Calculated properties

At the ωB97X-D3(BJ) level, gaseous OsO3F (name: fluorotrioxoosmium) shows a highest Hirshfeld spin population on one O atom of 0.45 and a Hirshfeld spin population on the F atom of 0.05.